DFT results

Zn/W co-substituted ZrO2 (monoclinic, P21/c) with cation fractions of 6.25% and 6.25%, respectively, zero pressure, one Zr28Zn2W2O64 SQS by r²SCAN+rVV10 -> lattice parameter β of the monoclinic cell 99.0 degrees, volume per cation 34.64 Å^3
Y/P co-substituted HfO2 (monoclinic, P21/c) with cation fractions of 3.12% and 3.12%, respectively, zero pressure, one Hf30YPO64 SQS by r²SCAN+rVV10 -> lattice parameter β of the monoclinic cell 99.1 degrees, volume per cation 34.76 Å^3
Ca/W co-substituted ZrO2 (monoclinic, P21/c) with cation fractions of 3.12% and 3.12%, respectively, zero pressure, one Zr30CaWO64 SQS by r²SCAN+rVV10 -> lattice parameter β of the monoclinic cell 99.1 degrees, volume per cation 35.00 Å^3